First-principles data

- 4H-SiC (P63mc), C on Si's site next to interstitial H, 4H polytype, charge +1, Cs symmetry, local vibrational mode: the 2nd highest of 6: HSE06 at r2SCAN's lattice (remark: may lie within the host's longitudinal optical band) vibrational wavenumber in the harmonic approximation using a cell with 96 sites and a single k point 1035 1/cm
- IGZO (InGaZnO4) (P2/m, monoclinic), O-site N paired with a missing In atom, Ga and Zn ordered in rows, charge +2, C1 symmetry, local vibrational mode: the 3rd highest of 3: RPBE at r2SCAN's lattice (remark: its lab check passed, but had no case like this) vibrational frequency in the harmonic approximation 832 1/cm